AM05 gives BaSrMg5Cd5 (Pmmm) (remark: doubtful: it includes the strain energy of another functional's geometry) a formation energy of -0.2 eV/atom.
BLYP gives LaPdAl5 (P4/mmm) a formation energy of -0.5 eV/atom.